First-principles data

AgAl3 (#59) by OFR2 => density of states within about 0.2 eV of the Fermi level 0.285 states/eV per atom
WMoRhRu (Pmmm) by DFT (LDA) => density of states within about 0.2 eV of the Fermi level 0.771 states/eV per atom, mean Fermi velocity 5.878 10⁵ m/s
Hf2ZrTiN4 (P-6m2) by r²SCAN+D3(BJ)-ATM+SOC => density of states within about 0.2 eV of the Fermi level 0.267 states/eV per atom
Mo4ZnSiC2 (#187) by SOGGA11 (remark: doubtful: the average over energy may be far from the value at the Fermi level itself, and can even change the other way) => density of states within about 0.2 eV of the Fermi level 0.477 states/eV per atom
Mg2Pb3 (R-3m) by DFT (LDA) => density of states within about 0.2 eV of the Fermi level 0.476 states/eV per atom
B20 manganese silicide, +2.25% biaxial strain in the (001) plane by DFT-HSE06 => density of states within about 0.2 eV of the Fermi level 0.369 states/eV per atom, spin polarisation near the Fermi level -26.67 %, largest spin moment on one atom 3.185 μB; vs measured: unstrained MnSi (B20, P213): ordered moment 0.4 μB (for Mn, approximate, helical ordered state)
La2Rh2Ag (#10), +2.4% biaxial strain in the (001) plane by BEEF-vdW => density of states within about 0.2 eV of the Fermi level 0.636 states/eV per atom
TaAu (#129) by r²SCAN+rVV10 => density of states within about 0.2 eV of the Fermi level 1.003 states/eV per atom, mean Fermi velocity 3.042 10⁵ m/s
Y2AuZnSi2 (#187) by DFT-PBEsol => density of states within about 0.2 eV of the Fermi level 0.624 states/eV per atom
TaAuAl (#194) by DFT-PBEsol => density of states within about 0.2 eV of the Fermi level 0.645 states/eV per atom, shear modulus (Hill average) 76.80 GPa, Young's modulus (Hill average) 202.2 GPa, elastic constant C11 290.7 GPa, elastic constant C12 154.4 GPa, elastic constant C13 122.6 GPa
Cu2AlBiO6 (#146) by DFT (LDA) => density of states within about 0.2 eV of the Fermi level 1.058 states/eV per atom, largest spin moment on one atom 0.000 μB
W2GaC (#160) by DFT-r2SCAN => density of states within about 0.2 eV of the Fermi level 0.596 states/eV per atom, mean Fermi velocity 4.438 10⁵ m/s
TiNb2 (#65) by BEEF-vdW => density of states within about 0.2 eV of the Fermi level 1.695 states/eV per atom
LiFe2SiP (I4mm) by vdW-DF-cx => density of states within about 0.2 eV of the Fermi level 0.550 states/eV per atom
BaLa3Pd (Pm-3m), on the lattice of BaSr3Pd by DFT (LDA) => density of states within about 0.2 eV of the Fermi level 2.415 states/eV per atom
RuRhGa2 (P4/mmm) by DFT (LDA) => density of states within about 0.2 eV of the Fermi level 0.364 states/eV per atom, mean Fermi velocity 5.950 10⁵ m/s
SrPtAs (#194) by DFT-HSE06 => density of states within about 0.2 eV of the Fermi level 0.541 states/eV per atom
CuHfP2 (#129) by DFT-r2SCAN (remark: doubtful: the average over energy may be far from the value at the Fermi level itself, and can even change the other way) => density of states within about 0.2 eV of the Fermi level 0.282 states/eV per atom
MoRu2Ni2 (#107) by DFT-r2SCAN => density of states within about 0.2 eV of the Fermi level 1.143 states/eV per atom
quaternary Heusler MnCoNiSn (F-43m), +0.5% biaxial strain in the (001) plane by DFT (LDA) => density of states within about 0.2 eV of the Fermi level 0.936 states/eV per atom, mean Fermi velocity 3.073 10⁵ m/s, spin polarisation near the Fermi level -42.84 %, largest spin moment on one atom 3.303 μB
CaScZn4 (#47), +2% biaxial strain in the (001) plane by DFT-HSE06 => density of states within about 0.2 eV of the Fermi level 0.474 states/eV per atom, energy relative to the unstrained cell 5.755 meV/atom, mean in-plane stress, positive in tension 2.259 GPa
HfZrSe2Te2 (P-3m1), +0.5% biaxial strain in the (0001) plane by vdW-DF3-opt1 => density of states within about 0.2 eV of the Fermi level 0.261 states/eV per atom, energy relative to the unstrained cell 0.335 meV/atom, mean in-plane stress, positive in tension 0.503 GPa
InP (indium(III) phosphide) (#87) by DFT-PBEsol => density of states within about 0.2 eV of the Fermi level 0.404 states/eV per atom
W2CrFe (#225) by DFT-HSE06 => density of states within about 0.2 eV of the Fermi level 0.386 states/eV per atom, spin polarisation near the Fermi level 10.58 %, shear modulus (Hill average) 115.8 GPa, Young's modulus (Hill average) 297.9 GPa, elastic constant C11 361.3 GPa, elastic constant C12 167.3 GPa
InGeTe2 (R-3m), +1.5% biaxial strain in the (0001) plane by DFT (LDA) => density of states within about 0.2 eV of the Fermi level 0.432 states/eV per atom, mean Fermi velocity 7.478 10⁵ m/s
TaRh (P4/nmm) by DFT (LDA) => density of states within about 0.2 eV of the Fermi level 0.800 states/eV per atom, mean Fermi velocity 3.575 10⁵ m/s
δ-Pd2Al3 (#164) by DFT-PBEsol => density of states within about 0.2 eV of the Fermi level 0.234 states/eV per atom
TaSi2C3 (#156), +2% uniaxial strain along [0001] by WC => density of states within about 0.2 eV of the Fermi level 0.432 states/eV per atom
Sc4AsTe3 (#65) by DFT (LDA) => density of states within about 0.2 eV of the Fermi level 0.527 states/eV per atom
Hf2O (P42/mnm) by DFT-PBEsol => density of states within about 0.2 eV of the Fermi level 0.435 states/eV per atom, Drude plasma energy (mean over directions) 4.002 eV, Drude plasma energy (in the basal plane) 3.955 eV, Drude plasma energy (along c) 4.093 eV, resistivity times mean free path, ρλ (mean over directions) 14.94 10⁻¹⁶ Ω m², resistivity times mean free path, ρλ (in the basal plane) 15.53 10⁻¹⁶ Ω m²
SrCdZn2Si2 (P-3m1) by DFT-r2SCAN => density of states within about 0.2 eV of the Fermi level 0.163 states/eV per atom, Drude plasma energy (mean over directions) 2.439 eV, Drude plasma energy (in the basal plane) 2.692 eV, Drude plasma energy (along c) 1.830 eV, resistivity times mean free path, ρλ (mean over directions) 50.74 10⁻¹⁶ Ω m², resistivity times mean free path, ρλ (in the basal plane) 42.10 10⁻¹⁶ Ω m²
Nb3MoCN2 (#71) by r²SCAN+rVV10 => density of states within about 0.2 eV of the Fermi level 0.368 states/eV per atom